Q: What does DFT-r2SCAN give for PdPt14Sn [Amm2]?
A: The formation enthalpy is -0.07 eV per atom.

Q: What does DFT-r2SCAN give for SrGeTeO6 [P312]?
A: The formation enthalpy is -1.97 eV per atom.

Task: estimate the r2SCAN+rVV10 result for Na2BaPuBr8 [P2/m].
Answer: formation enthalpy -1.82 eV per atom

Q: What does DFT-r2SCAN give for YbCuGa3 [C2/m]?
A: The formation enthalpy is -0.47 eV per atom.

Q: What does DFT-r2SCAN give for Ba2Mg5Ag5 [Pmmm]?
A: The formation enthalpy is -0.19 eV per atom.

Q: What does DFT-r2SCAN give for Cr3TaS8 [R-3m]?
A: The formation enthalpy is -0.89 eV per atom.

Task: estimate the DFT-r2SCAN result for HfZr2NiPd3As4 [Pm].
Answer: formation enthalpy -0.88 eV per atom

Q: What does r2SCAN+rVV10 give for C11H11N9O3 [P-1]?
A: The formation enthalpy is -0.16 eV per atom.

Task: estimate the DFT-r2SCAN result for BaNiS2 [Cmcm].
Answer: formation enthalpy -1.43 eV per atom

Q: What does DFT-r2SCAN give for LaY4Al [P4/mmm]?
A: The formation enthalpy is -0.14 eV per atom.

Q: What does DFT-r2SCAN give for VNi2Zn [Fm-3m]?
A: The formation enthalpy is -0.18 eV per atom.

Q: What does DFT-r2SCAN give for La2CuZn3Ge4 [P-4m2]?
A: The formation enthalpy is -0.53 eV per atom.

Q: What does DFT-r2SCAN give for TbAl3 [R-3m]?
A: The formation enthalpy is -0.48 eV per atom.

Task: estimate the DFT-r2SCAN result for HfCuZn [P-62m].
Answer: formation enthalpy -0.26 eV per atom

Task: estimate the DFT-r2SCAN result for MgAu6Zn5 [Cmmm].
Answer: formation enthalpy -0.29 eV per atom

Q: What does r2SCAN+rVV10 give for CaSn2S4 [Pnma]?
A: The formation enthalpy is -1.00 eV per atom.

Task: estimate the DFT-r2SCAN result for Nd3Pt7Sb4 [C2/m].
Answer: formation enthalpy -0.96 eV per atom

Q: What does r2SCAN+U give for Bi2MgCoO6 [P21/c]?
A: The formation enthalpy is -1.56 eV per atom.

Task: estimate the DFT-r2SCAN result for YZrAg [Cmcm].
Answer: formation enthalpy -0.13 eV per atom

Q: What does r2SCAN+rVV10 give for Mg5Al(OH)13·4H2O [P1]?
A: The formation enthalpy is -1.66 eV per atom.

Task: estimate the DFT-r2SCAN result for Y4Ni2In5 [P2/m].
Answer: formation enthalpy -0.55 eV per atom

Q: What does DFT-r2SCAN give for Ag2Au2Bi [C2/m]?
A: The formation enthalpy is 0.04 eV per atom.

Task: estimate the DFT-r2SCAN result for ScRh6Sn4 [P-6m2].
Answer: formation enthalpy -0.47 eV per atom

Q: What does DFT-r2SCAN give for Ta3Ru4Zn [P4/mmm]?
A: The formation enthalpy is -0.46 eV per atom.